With BEEF-vdW, we obtain for La2Pd4AgSi3 (lanthanum palladium silver silicide) in P-4m2 a mean density of states in a window of roughly ±0.4 eV centred on E_F of 0.597 states/eV per atom.
Calculations on C2 N2 Nb1 Zr3(11-20) surface in R-3m (t_film = 8.1 Å) with PBEsol yield a workfunction of 3.07 eV.